1. HgCd3S2Te2 (P3m1): HSE12s theoretical band-gap energy 0.58 eV
2. ordered SrZn1.5Cd0.5GeSi (C2): r2SCAN+SOC density of states within about 0.4 eV of the Fermi energy 0.188 states/eV per atom
3. LaNi3Cu2 (P6/mmm), (0001) in-plane biaxial strain of +2.4%, no out-of-plane cell relaxation: PET-OMat-S (machine-learned potential) E_strain 13.65 meV atom⁻¹, ⟨σ_∥⟩ (tension positive) 5.851 GPa
4. Ta2Pt (I4/mmm): HSE06 volume 16.8 Å3/atom
5. ZnBiI (Cmcm), +1.6% strain along the [001] axis, no transverse cell relaxation: PBEsol0 (remark: doubtful) theoretical band-gap energy 0.95 eV
6. TaRu5Si4 (P4/mmm): LDA density of states within about 0.2 eV of the Fermi energy 0.361 states/eV per atom
7. Cd4Hg2S3TeSe2 (Cm), -3.6% biaxial strain parallel to (001): r2SCAN largest Te–ligand distance in the first coordination shell 2.792 angstrom, lattice strain Δd/d_0 of the (001) planes 3.227 %
8. C5Bi4 (R3c): TM theoretical band-gap energy 0.00 eV
9. AgBr3 (R-3m): BEEF-vdW volume 33.9 Å3/atom
10. NbPd2 (Immm), (100) in-plane biaxial strain of -3%, no out-of-plane cell relaxation: PBEsol density of states within about 0.2 eV of the Fermi energy 0.577 states/eV per atom, mean Fermi speed 5.604 10⁵ m/s, E_strain 49.73 meV atom⁻¹, ⟨σ_∥⟩ (tension positive) -18.76 GPa
11. ordered InSe0.75S0.25 (R3m), uniaxial [11-20] strain of +1%: HSE06+D3(BJ) lowest zone-centre optic mode frequency (negative when imaginary) 22.45 cm⁻¹
12. CsSnCl2Br (Cm): PBEsol+D3 hole conductivity effective mass (directional harmonic mean) 0.120 m_0, VRH shear modulus G 8.40 GPa, E_Hill 23.15 GPa, ν_VRH 0.378, speed of sound (longitudinal, polycrystalline) 3.306 km/s